Formula; Space group; System; Functional; Remark; Result
[Zn(C4H5NO4)(H2O)3] species in an aqueous medium; -; "octahedral, singlet, ligand bound by 1 amine N and 2 carboxyl O; ligand, in any protonation state: L-aspartate"; B3LYP-D4/C-PCM with no outer waters; -; "internuclear distance between the most positively charged H and the O bonded to it 0.971 Å; zero-point energy (ZPE) 456.4 kJ mol⁻¹; coordination number of Zn 6"
bare Cu(111) slab; -; "RuO4 adsorbed on a full inhibitor layer of iodoethane (bound by EtI → C2H5* + I*; 2.7 per nm²), in-plane cell area 1.48 nm²"; optB88-vdW//r2SCAN+rVV10; not checked against measurements; molecular E_ads, negative for exothermic adsorption -2.40 eV
gas-phase dissociative ionization e⁻ + SiMe2(OSiMe3) → SiMe2⁺ + OSiMe3 + 2 e⁻; -; -; r2SCAN-D4//ωB97X-D3(BJ); not checked against measurements; thermochemical onset at 0 K 12.15 eV
gas-phase reaction GeCl2(py) → GeCl2 + pyridine; -; py: pyridine; CCSD(T)//PBE0-D3(BJ); not checked against measurements; BDE_298 95.0 kJ mol⁻¹
InGaZnO4 (amorphous, low density, 4.75 g/cm³); -; "O atom (bonded to 2 In and 1 Ga; 3.85 Å from the defect) at an O vacancy (charge +2; the missing O was bonded to 2 In and 1 Zn; nearest metals In at 2.5 Å, Zn at 2.6 Å, In at 2.7 Å, Ga at 3.3 Å and Ga at 3.6 Å)"; r²SCAN; "not checked against measurements; a learned potential made the glass; the structure isn't a minimum in HSE06; includes a lasting rearrangement of the glass; without the cell's charged background, about 0.2 eV higher per unit of positive charge; with the core hole its sign may differ"; "initial-state O 1s binding energy relative to the average for oxygen in the defect-free film 0.18 eV; change in the atom's initial-state O 1s binding energy on introducing the defect 0.16 eV"
N on O's site in amorphous In-Ga-Zn oxide (In:Ga:Zn = 3:2:1); -; at an O site originally bonded to Ga at 2.00 Å, In at 2.15 Å, In at 2.17 Å, In at 2.23 Å; HISS; "a learned potential made the glass; not checked against measurements, and a related check on crystals missed; one site in one model"; "(+/−) level's depth below the conduction band minimum 1.15 eV; (+/−) level relative to the valence band maximum 1.91 eV"
amorphous In-Ga-Zn-O (In:Ga:Zn = 1:3:6); -; O atom (bonded to 2 In, 1 Ga and 1 Zn at 1.87 to 2.50 Å), quenched, defect-free, sample ID 4; r2SCAN with semicore states; "such values missed their lab check; a learned potential made the glass"; ¹⁷O quadrupole coupling C_Q (eQV_zz/h) -3.54 MHz
gaseous AuMe3(PMe3); -; name: trimethyl(trimethylphosphine)gold; ωB97M-V//ωB97X-D3(BJ); "not checked against measurements; the ion is at best metastable"; anion VDE (anion is a weakly bound complex of fragments) 1.86 eV
ScRh3; Pm-3m; averaged over orientations, single crystal with fully diffuse surfaces; r2SCAN + spin-orbit coupling + a Boltzmann size-effect model; "not checked against measurements; its bulk resistivity comes from a calculation that missed its lab check"; "ρ_film (5 nm, 295 K) 23.3 micro-ohm cm; ρ_film (10 nm, 295 K) 19.3 micro-ohm cm; ρ_film (20 nm, 295 K) 17.3 micro-ohm cm; ρ_film (50 nm, 295 K) 16.0 micro-ohm cm"
the aqueous oxidation of the Ge-H bond of Ge(GeH3)F2-H (a cluster model of germanium) by HO2⁻; -; 3 further explicit waters, etchant at 1 mol/L, multistep oxidation; r2SCAN-D4/SMD//B3LYP-D4; "this method missed its lab check; the change with temperature is unreliable; ωB97M-V's barriers for Ge and SiGe are far above those from measured etch rates"; log10 of the Eyring rate constant per bond (s⁻¹) at 80 °C and 1 M etchant 2.1
amorphous In-Ga-Zn-O (In:Ga:Zn = 2:1:1); -; "Ga atom (bonded to 5 O; 2.44 Å from the defect) at an O vacancy holding two H (charge +2; as one H on metal and a hydroxyl; the missing O was bonded to 4 In; nearest metals In at 2.0 Å, In at 2.3 Å, In at 2.4 Å, In at 2.7 Å and In at 3.6 Å)"; HSE06 on r2SCAN geometries; "such values missed their lab check; a learned potential made the glass"; quadrupole interaction constant C_Q of the ⁷¹Ga nucleus 18.8 MHz
carbon; Fd-3m; defect pair of a C interstitial and a C interstitial, charge-state-specific ground-state geometry; r²SCAN; one charge would lose its carrier to a band; "(+/0) level relative to the valence band maximum -0.25 eV; pressure coefficient of ε(+1/0) − E_V 2 meV/GPa; ∂(E_CBM − ε(+1/0))/∂P 3 meV/GPa"
Pt2Ga intermetallic; Pmma; structure optimized with r2SCAN, axes chosen so that a > c > b; LAK + Boltzmann transport with a constant mean free path; not checked against measurements; "orbital MR (B ⊥ I, Bλ = 100 T nm, three-axis average) 2.7 %; orbital MR (B ⊥ I, Bλ = 1000 T nm, three-axis average) 74 %; orbital magnetoresistance with field parallel to current (average of three axes, B times mean free path = 100 T nm) 0.91 %; orbital magnetoresistance with field parallel to current (average of three axes, B times mean free path = 1000 T nm) 10 %"
the gas-phase dissociation Ge(OH)(OiPr) → Ge(OiPr) + OH; -; -; r2SCAN-D4//ωB97X-D3(BJ); not checked against measurements; bond cleavage energy at 0 K 4.43 eV
reaction CO* → C* + O* on Al-terminated θ-CuAl2(001) precovered with 10.9 O per nm²; -; slab cell with a surface area of 1.46 nm²; r2SCAN+rVV10//rev-vdW-DF2; "not checked against measurements; the surface itself rearranges; the layer rearranges into a higher form than its reference, and a lower one may exist; an adsorbed state may be short-lived; the layer has a lower arrangement that the search missed; may include a further rebuilding of the surface"; reaction energy at infinite separation of the adsorbed species -2.99 eV
amorphous Ga2O3; -; "Ga atom (bonded to 5 O; 2.05 Å from the defect) at an O vacancy (charge 0; the missing O was bonded to 3 Ga; nearest metals Ga at 1.5 Å, Ga at 1.7 Å, Ga at 2.0 Å, Ga at 2.8 Å and Ga at 3.1 Å)"; LAK on r2SCAN geometries; "such values missed their lab check; a learned potential made the glass"; quadrupole interaction constant C_Q of the ⁷¹Ga nucleus 6.9 MHz